Simulation summary

Compound  Space group  System  Method  Result
Zr$_{4}$VN$_{4}$  I4/m, No. 87  -  DFT (r2SCAN)  DOS near E$_{F}$ (about ±0.2 eV) 0.372 states/eV per atom
Y$_{3}$GeTe$_{2}$  Immm, No. 71  -  DFT (PBEsol)  DOS near E$_{F}$ (about ±0.2 eV) 0.325 states/eV per atom; G$_{VRH}$ 40.27 GPa; isotropic Young's modulus in the Voigt–Reuss–Hill (VRH) scheme 100.8 GPa; ν (Hill average) 0.251; polycrystalline P-wave velocity 4.465 km s⁻¹; shear sound speed (polycrystalline) 2.573 km s⁻¹
MgMnGe  -  film with its surfaces parallel to the (100) planes, approx. thickness 8 Å, In instead of the outermost Mg  DFT-LDA  DOS near E$_{F}$ (about ±0.2 eV) 0.702 states/eV per atom; spin polarisation near the Fermi level -5.44 %; maximum local spin moment 2.610 μB
Hf$_{5}$AlPb$_{2}$  -  film with its surfaces parallel to the (101) planes, approx. thickness 7 Å, Sn instead of the outermost Pb  DFT (r2SCAN)  DOS near E$_{F}$ (about ±0.2 eV) 0.772 states/eV per atom